DFT results

Calculations on the reaction N-H* + HfCpCl3 → N-Hf(C5H5)Cl2* + HCl (HfCpCl3 = trichloro(cyclopentadienyl)hafnium) on AlN(0001) with a mixed 3:1 NH2:NH3 termination, one group on every top Al atom (1.00 nm² cell, gas at 10 Pa) with transition-state theory on optB88-vdW//r2SCAN+rVV10 (remark: r2SCAN+rVV10 missed its lab check on sticking probabilities; the adsorbed by-product has given its proton to another atom; the polar slab has an unscreened field) yield a log10 of the rate constant of the reverse reaction in s⁻¹ at 250 °C of 9.4.
With r2SCAN+rVV10, we obtain for antipolar orthorhombic (Pbca) Hf0.5Zr0.5O2 with Mo on 12.5% of the cation sites and compensating vacancies on 6.25% of the cation sites (stress-free, one quasi-random Zr14Hf12Mo4O64 cell) an average AIM (Bader) charge of Mo of 2.83 e, an average AIM (Bader) charge of Hf of 2.72 e, an average AIM (Bader) charge of Zr of 2.68 e and an average AIM (Bader) charge of O of -1.27 e.
Calculations on Mn hopping between interstitial positions in rutile germania (P4_2/mnm) (path: the lowest for long-range travel along one line, charge +3) with DFT-PBEsol (remark: not checked against measurements) yield a barrier height for migration of 0.57 eV and a pressure derivative of the migration barrier, dE_m/dP of 1.2 Å3.
With r2SCAN on HSE06 geometries, we obtain for a Ta interstitial defect (Ta_i) in β-silicon nitride (charge -2, spin 1/2, about C1 symmetry, nucleus: Si with 4 N at 1.71 to 1.75 Å, 3.46 Å from the atom with the most spin, mean of 2 alike) (remark: a lower, rearranged state exists; the isotropic part lacks core polarization) an isotropic hyperfine constant a(²⁹Si) of -10.5 MHz and a b(²⁹Si) (A∥ = a + 2b) of -0.46 MHz.
With r2SCAN+rVV10//rev-vdW-DF2, we obtain for CH2C* → CH2* + C* on Cu(111) (remark: the same calculation in rev-vdW-DF2 missed its lab check) an Ea from the adsorbed reactant of 2.49 eV.
With ωB97M-V//ωB97X-D3(BJ), we obtain for the gas-phase dissociative ionization e⁻ + Mo(PhEt)(CO)2 → Mo(CO)2⁺ + PhEt + 2 e⁻ (PhEt: ethylbenzene) (remark: not checked against measurements; far from the other functionals) a thermochemical threshold Eth(0 K) of 9.70 eV.
With ωB97M-V/SMD//B3LYP-D4 with no outer waters, we obtain for Ga(NH3)3(OH)(H2O)2²⁺ (aq) (octahedral, singlet) a lowest Wiberg bond order from Ga to ammonia of 0.43, a highest Wiberg bond order from Ga to ammonia of 0.44, a bond order between gallium and coordinated OH⁻ from Wiberg analysis of 0.65 and a Wiberg index of the gallium–water bond of 0.30.
With ωB97X-D3(BJ), we obtain for gaseous SeF3⁺ (singlet, cation of: selenium trifluoride) a Hirshfeld charge q(Se) of 1.02 e and a Hirshfeld charge q(F) per atom of -0.01 e.
With ωB97X-D3(BJ), we obtain for the gas-phase reaction IrF6 + HCOOH → Ir(HCOO)F5 + HF a reaction entropy change ΔS at 298 K and a pressure of 1 bar of -2.5 J/(mol K) and a zero-point energy correction to the reaction enthalpy of -11.5 kJ mol⁻¹.
With harmonic transition-state theory on RPBE//rev-vdW-DF2, we obtain for *CH3 → *CH2 + *H on the Al/Sc-terminated Al3Sc(111) facet a lg(k_fwd/s⁻¹) at 200 °C of 2.6, a lg(k_fwd/s⁻¹) at 300 °C of 4.3, a lg(k_fwd/s⁻¹) at 400 °C of 5.6 and a log10(k_rev/s⁻¹) at 300 °C, per site at unit coverages of 2.5.
Calculations on CH3F adsorbed on α-cristobalite SiO2(101) with 2.4 OSiMe3 and 2.4 OH per nm² (coverage 0.61 per nm², intact) with r2SCAN+rVV10 (remark: not checked against measurements; one of several forms of this termination) yield an adsorption energy E_ads (negative = exothermic) of -0.43 eV.
With DFT-r2SCAN, we obtain for interstitial N at the coincidence interface of Si-terminated CoSi2(111) with bcc Ta(110) (one solute atom per 1.22 nm², matched at 5:8 surface cells, rotated by 24.7°, Ta strained by 0.5% and -1.5%) (remark: this method missed its lab check; an idealized interface, with no sites tried inside the Ta; the conductor would break within itself first) a Rice-Wang change in work of separation per solute atom, solute on the Ta fracture surface (negative if embrittling) of -1.04 eV and a W_sep(segregated) − W_sep(clean), solute on the Ta free surface of -0.14 J m⁻².
Calculations on a parallel-plate capacitor of wurtzite-type Al0.67Sc0.33N(0001) with both Ir(110) plates grounded (8 cation planes thick, ordered alloy with zigzag chains of the rarer cation, fcc Ir strained to fit the film, abrupt single-domain model, planes counted from the interface that the polarization points away from) with r2SCAN+rVV10 (remark: not checked against measurements) yield an out-of-plane polar offset Δz(cation–anion) at cation plane 7 of 0.47 Å and an out-of-plane polar offset Δz(cation–anion) at cation plane 8 of 0.52 Å.
Calculations on a C atom (bonded to 2 H, C and S) of intact adsorbed EtSH on bare amorphous InGaZnO4 (coverage 0.86 per nm²) with HSE06 ΔSCF on r2SCAN+rVV10 geometries (remark: its lab check passed, but had no case like this; one small patch, and a learned potential made the glass; at best metastable, as a reacted form is lower) yield a binding energy Eb of the carbon 1s level with respect to the vacuum level of the surface without adsorbates (calibrated to one measured line) of 291.41 eV.
With B2GP-PLYP-D3(BJ)//ωB97X-D3(BJ), we obtain for gaseous Ta(SH) (name: (sulfanyl)tantalum) (remark: not checked against measurements; a ground state's spin is unsure; spin-contaminated) a first vertical ionization energy of 7.12 eV, an adiabatic IP of 7.10 eV, a vertical electron affinity EA_v of 0.81 eV and an adiabatic electron affinity of 0.91 eV.
Calculations on 6-layer WS2 with AbA BcB CaC AbA BcB CaC stacking (sites lettered from the bottom, anions in capitals) with rev-vdW-DF2 with spin-orbit coupling (remark: not checked against measurements) yield an E_VBM(Γ) − E_vac (top side) of -5.448 eV, a layer 1 contribution to the VBM (layers counted from the bottom) of 0.00 %, a layer 2 contribution to the VBM (layers counted from the bottom) of 2 %, a layer 3 contribution to the VBM (layers counted from the bottom) of 9 %, a layer 4 contribution to the VBM (layers counted from the bottom) of 29 % and a layer 5 contribution to the VBM (layers counted from the bottom) of 44 %.